ZnTiO3 in P-1 / DFT-HSE06 / calculated bandgap 4.98 eV; vs experiment: ZnTiO3 (R-3): band gap 3.1 eV
B2 PdMn, ε_biax = +1.2% in the (001) plane / PBEsol+DMFT (remark: not the ground state) / calculated bandgap 0.00 eV; vs experiment: unstrained PdMn (P4/mmm): band gap 0 eV (metallic, no gap)
Zn4Cu6VTa in I4/mmm, no. 139 / DFT-PBEsol / density of states N(E) averaged over approximately EF ± 0.4 eV 0.488 states/eV per atom
Pd2In4LiSr in Immm, no. 71 / r2SCAN+SOC / E_form -0.61 eV/atom
LuIn2S4 in Imma / SG4 / V/N 23.9 Å³ per atom
Fe3GaSb2 in P6/mmm / DFT-PBEsol / E_form 0.00 eV/atom
Cu2NiPt in I-4m2, no. 119 / DFT-PBEsol / compression modulus 213 GPa
InCu2Mg4 in R-3m, no. 166 / HSEsol (remark: doubtful: the k-mesh, or the interpolation on it, may be too coarse) / density of states N(E) averaged over approximately EF ± 0.2 eV 0.303 states/eV per atom
WHg3N4 in I-42m, no. 121 / DFT (LDA) (remark: doubtful: it includes the strain energy of another functional's geometry) / E_form 0.35 eV/atom
Mg6SO3Se2 in P1 / DD-RSH-CAM / calculated bandgap 3.63 eV
HgCd2MgTe4 in P-42m, no. 111 / HISS / V/N 34.4 Å³ per atom
ZnCo2Nb in Fm-3m, no. 225, ε_biax = +2.4% in the (001) plane / DFT-r2SCAN / density of states N(E) averaged over approximately EF ± 0.2 eV 0.491 states/eV per atom / average Fermi velocity 2.705 10⁵ m/s / spin polarisation near the Fermi level 64.61 % / maximum atom-resolved spin moment 0.793 μ_B / E_strain 10.37 meV/atom / average in-plane stress (tensile positive) 5.174 GPa
Ga3InPSb3 in P3m1, no. 156 / GAM / E_form -0.07 eV/atom
VCaO3 in R3c, no. 161, at the lattice parameters of CaNbO3 / DFT-HSE06 / total magnetic moment per atom 0.20 μB/atom
CuZn2 in P4/nmm, no. 129, ε_biax = -1.2% in the (001) plane / DFT-r2SCAN / V/N 13.0 Å³ per atom
MnGaSi in I4/mmm / DFT-PBEsol / density of states N(E) averaged over approximately EF ± 0.2 eV 0.662 states/eV per atom
tetragonal InAgSe2 / DFT-r2SCAN / E_form -0.54 eV/atom; vs experiment: formation enthalpy -241.8 kJ/mol
Ag2LiSi in Fm-3m, no. 225, at the lattice parameters of LiCu2Si / HSE12s+SOC / density of states N(E) averaged over approximately EF ± 0.2 eV 0.170 states/eV per atom / average Fermi velocity 14.18 10⁵ m/s
defect stannite Ga2ZnSe4, at the lattice parameters of ZnAl2Se4 / DFT-PBEsol / average nearest-neighbour interatomic distance 2.431 Å / ⟨d⟩ from the Ga site to its 4 NNs 2.428 Å
SnZnCa in C2/m, no. 12 / DFT-PBEsol / density of states N(E) averaged over approximately EF ± 0.2 eV 0.380 states/eV per atom / Hill shear modulus 27.38 GPa / VRH-averaged elastic modulus E 69.65 GPa / Drude ħω_p (rms average over x, y and z) 3.526 eV / direction-averaged resistivity scaling figure of merit (ρ0λ) 22.73 10⁻¹⁶ Ω m² / VRH Poisson's ratio 0.272
Li2SrGeSe2S2 in Fmm2 / EV93 / mean clamped-ion dielectric constant 4.894 / direction-averaged n(0) 2.212
AuSrSb in P-6m2, no. 187 / BEEF-vdW / E_form -0.86 eV/atom
Sn2BO3Br in P321 / DFT-r2SCAN / E_form -1.74 eV/atom
Mg2GeS4 in Fd-3m, no. 227 / SevenNet-0+D3(BJ) (machine-learned potential) / Hill shear modulus 29.88 GPa / VRH-averaged elastic modulus E 79.55 GPa / elastic stiffness constant C11 109.2 GPa / elastic stiffness constant C12 63.14 GPa / elastic stiffness constant C44 35.57 GPa / VRH Poisson's ratio 0.331
PNO2F6 in C2/m, at 1 GPa / SevenNet-l3i5+D3(BJ) (machine-learned potential) / V/N 11.7 Å³ per atom
SrCa2F6 in P-31m, +1.6% biaxial strain in the (0001) plane, other dimensions held / MN15-L / calculated smallest direct gap 6.193 eV
MgHgS2 in Cm / MACE-MPA-0 (machine-learned potential) (remark: without LO-TO splitting) / highest Γ-point phonon frequency 313 cm⁻¹
Ca2RhNiZn in Imm2, at 6 GPa / DFT-r2SCAN / lowest optical-branch frequency at the BZ center (negative for an imaginary mode) 118.2 cm⁻¹
InGa3AsBi3 in Amm2, no. 38, +1% equibiaxial strain in (001), other strain components zero / MACE-MPA-0+D3(BJ) (machine-learned potential) / E_strain 1.966 meV/atom / average in-plane stress (tensile positive) 0.995 GPa
Ca2H2BrI in P4mm, no. 99 / PET-MAD-S 1.6+D3(BJ) (machine-learned potential) / E_form -1.54 eV/atom
LiAg2AsTeSe3 in P1, no. 1 / HISS+SOC / electron band mass 0.20 m₀
PdAg3 in I4/mmm, no. 139 / DFT (LDA) / density of states N(E) averaged over approximately EF ± 0.2 eV 0.294 states/eV per atom / average Fermi velocity 10.06 10⁵ m/s